Calculated properties

crystal, system, theory, remark, result
the Wulff shape of monoclinic (P21/c) Hf0.5Zr0.5O2, "with water at a chemical potential of -1.5 eV from a free molecule's energy at 0 K, built from the faces (-101), (-111), (001), (010), (011), (100), (101), (110), (111)", r2SCAN+rVV10, not checked against measurements, area share of the (011) faces 10 %; area share of the (110) faces 10 %; area share of the (101) faces 0.0 %
Wulff shape of non-polar orthorhombic (Pbcn) ZrO2, "with water at a chemical potential of -1.5 eV from a free molecule's energy at 0 K, built from the faces (001), (010), (011), (100), (101), (110), (111)", r2SCAN+rVV10, not checked against measurements; the Pbcn crystal isn't quite a minimum, area share of the (011) faces 2 %